First-principles data

According to LAK with a full core hole on r2SCAN geometries, an O atom (neighbours Ga at 1.85 Å (which has 4 O), Ga at 1.96 Å (4 O), Zn at 2.00 Å (4 O); 2.29 Å from the defect) at an O vacancy (charge +2; the missing O was bonded to 1 In, 1 Ga and 1 Zn; nearest metals In at 1.9 Å, Zn at 2.0 Å, Ga at 2.5 Å, Ga at 3.1 Å and Ga at 3.3 Å) in a-InGaZnO4 obtained at a quenching rate of 270 K ps⁻¹ (1 eV broadening, energy scale calibrated to ZnO's measured peak) (remark: such values missed their lab check; a learned potential made the glass) has an O K-edge onset energy (σ = 0.25 Mb) of 532.30 eV, an absorption-weighted mean photon energy ⟨E⟩ at the O K edge from 528 to 548 eV of 538.55 eV, an E_peak (O K-edge XAS, peak 1 of 3) of 534.3 eV, an O K-edge absorption peak energy (2nd of 3 peaks) of 541.9 eV and an O K-edge absorption peak energy (3rd of 3 peaks) of 544.7 eV.
At the r2SCAN with half a core hole level, an O atom (neighbours Zn at 1.95 Å (which has 4 O), Zn at 1.97 Å (4 O), In at 2.03 Å (6 O)) in amorphous mixed oxide of indium, gallium and zinc in the atomic proportions 1:3:6 (defect-free, quenched sample 4, 1 eV broadening, energy scale calibrated to ZnO's measured peak) (remark: such values missed their lab check; a learned potential made the glass) shows an O K-edge onset energy (σ = 0.25 Mb) of 530.88 eV, an absorption-weighted mean photon energy ⟨E⟩ at the O K edge from 528 to 548 eV of 539.03 eV, an E_peak (O K-edge XAS, peak 1 of 4) of 534.3 eV, an O K-edge absorption peak energy (2nd of 4 peaks) of 538.3 eV, an O K-edge absorption peak energy (3rd of 4 peaks) of 541.3 eV and an energy position of peak 4 of 4 in the O K-edge X-ray absorption near-edge structure of 547.0 eV.
At the r2SCAN with half a core hole level, an O atom (neighbours In at 2.11 Å (which has 5 O), In at 2.15 Å (5 O), In at 2.18 Å (6 O), In at 2.35 Å (6 O)) in amorphous mixed oxide of indium, gallium and zinc in the atomic proportions 10:1:1 (defect-free, quenched sample 4, 1 eV broadening, energy scale calibrated to ZnO's measured peak) (remark: such values missed their lab check; a learned potential made the glass) shows an O K-edge onset energy (σ = 0.25 Mb) of 531.06 eV, an absorption-weighted mean photon energy ⟨E⟩ at the O K edge from 528 to 548 eV of 538.81 eV, an E_peak (O K-edge XAS, peak 1 of 2) of 533.2 eV and an O K-edge absorption peak energy (2nd of 2 peaks) of 540.3 eV.
According to LAK with a full core hole on r2SCAN geometries, an O atom (neighbours Zn at 1.97 Å (which has 4 O), Zn at 2.06 Å (4 O), In at 2.13 Å (6 O), In at 2.14 Å (6 O)) in amorphous mixed oxide of indium, gallium and zinc in the atomic proportions 4:1:1 (defect-free, quenched sample 3, 1 eV broadening, energy scale calibrated to ZnO's measured peak) (remark: such values missed their lab check; a learned potential made the glass) has an O K-edge onset energy (σ = 0.25 Mb) of 531.80 eV, an absorption-weighted mean photon energy ⟨E⟩ at the O K edge from 528 to 548 eV of 538.57 eV, an E_peak (O K-edge XAS, peak 1 of 4) of 533.7 eV, an O K-edge absorption peak energy (2nd of 4 peaks) of 536.9 eV, an O K-edge absorption peak energy (3rd of 4 peaks) of 539.2 eV and an energy position of peak 4 of 4 in the O K-edge X-ray absorption near-edge structure of 546.1 eV.